Computed values

At the HSE level, the (10-11) surface plane of calcium titanate (CaTiO$_3$) (space group R-3, no. 148) (slab thickness = 8.7 Å) shows an electron affinity χ of 0.93 eV.